Calculated properties

Within rev-vdW-DF2, a nanosheet of TaS2 (2L, θ = 0°, S aligned over a deeper S atom) is found to have a workfunction of 5.3 eV.
A nanosheet of GeSb2Se4 (2L, θ = 0°, Se aligned over a deeper Se atom) was studied in rev-vdW-DF2 (remark: doubtful), where its workfunction equals 4.7 eV.
A nanosheet of C (2L, parallel orientation, C eclipsing C) was studied in r2SCAN meta-GGA (remark: doubtful), where its workfunction equals 4.3 eV.
A nanosheet of VTe2 (2L, θ = 0°, Te aligned over a deeper Te atom) was studied in DFT-LDA (remark: doubtful), where its workfunction equals 4.9 eV.
Within PBE+D3(BJ), a nanosheet of VS2 is found to have a workfunction of 5.9 eV.